Calculated properties

We ran PBE0-D3(BJ)//ωB97X-D3(BJ) on gaseous Ge(OH)(hfac) (name: (hexafluoroacetylacetonato)(hydroxo)germanium) (remark: not checked against measurements) and found that its first vertical ionization energy is 9.69 eV, its adiabatic ionization potential is 8.96 eV, its vertical electron affinity is 1.55 eV, its AEA is 2.24 eV and its VDE (anion) is 2.86 eV.
We ran CCSD(T)//ωB97X-D3(BJ) on H atom elimination from WHCl$_4$ upon gas-phase electron capture to leave the WCl$_4$⁻ anion (remark: not checked against measurements) and found that its thermodynamic threshold energy at 0 K is -0.35 eV.
When 3C-SiC (F-43m) with B on 6.25% of the Si sites (3.0×10²¹ cm⁻³) (periodic array of neutral dopants, at the undoped r2SCAN lattice, no spin-orbit coupling) is calculated with HSE06 on r2SCAN geometries (remark: this method missed its lab check), the optical effective mass of the valence-band holes is 0.677 m_0 and the unscreened plasma frequency is 2.48 eV.
When the reaction Al* + 3 F* + 2 HBr(g) → Al vacancy + AlFBr2(g) + 2 HF(g) at a top Al atom (originally bonded to 4 F and 2 O) on amorphous AlOF (in a rebuilt form of the surface, 1.39 nm² cell) is calculated with HSE06-D3(BJ)//r2SCAN+rVV10 (remark: r2SCAN+rVV10 missed its lab check on which materials etch; one site of one small amorphous model), the overall reaction energy per removed atom is 5.55 eV.